First-principles data

According to r²SCAN+rVV10 on rev-vdW-DF2 geometries, an ordered monolayer of the alcohol C8H18O (R-OH → RO* + H*, R = octyl, H* on a surface anion) on clean MgO(100) surface (grafting density 3.25 molecules/nm², 2 per simulation cell) (remark: this kind of calculation missed its lab check; such changes were mostly too negative; protons moved, so the layer isn't quite the equation's product) has a coating-induced work function change Δφ from the vacuum level shift under flat-band conditions of -0.06 eV.